Simulation summary

Calculations on Al-doped polar orthorhombic Hf0.5Zr0.5O2 (Pca2₁) with Al on 6.25% of cation sites and charge-compensating vacancies on 1.56% of O sites (biaxially strained (-2%) (111) film, single Hf15Zr15Al2O63 SQS, coherent polarization reversal, O-crossing path through Pbcm (cation planes traversed)) with HSE06 on r2SCAN+rVV10 geometries (remark: not checked against measurements; the polar phase is strongly distorted) yield a transition-state energy for polarization switching, relative to the initial polar state of 164.6 meV per formula unit. Calculations on an O atom (bonded to 2 In and 1 Ga; 2.64 Å from the defect) at interstitial H (charge -1; as H on metal; nearest metals Zn at 1.7 Å, In at 1.9 Å, Zn at 2.9 Å, In at 2.9 Å and In at 3.4 Å) in InGaZnO4 (amorphous, low density, 5.53 g/cm³) with LAK on r2SCAN geometries (remark: such values missed their lab check; a learned potential made the glass; usually not the lowest form at this charge) yield a C_Q(¹⁷O) of 5.13 MHz. Calculations on the band of the Ge-Si stretch of SiH3 bonded to Ge (mixed with the motion of the slab's own bonds; one mode per cell) at the reacting site before the step SiH3* → SiH* + H2(g) (at two bonded surface atoms (Ge-SiH3 and Ge-H)) on otherwise hydrogen-covered silicon (110) face (cell covering 1.3 square nanometres) with PBEsol yield a harm. freq. of 335 cm^-1. Calculations on Si at the Mo(110)/TiN(111) coincidence interface with Ti-terminated TiN (0.98 nm² of interface per solute atom, surface cell ratio 14:13, relative rotation 0.8°, residual TiN strain 0.2% / -2.7%) with RPBE (remark: the same calculation in r2SCAN missed its lab check; an idealized interface, with no sites tried inside the TiN) yield a Rice-Wang change in work of separation per solute atom, solute on the TiN fracture surface (negative if embrittling) of 0.40 eV.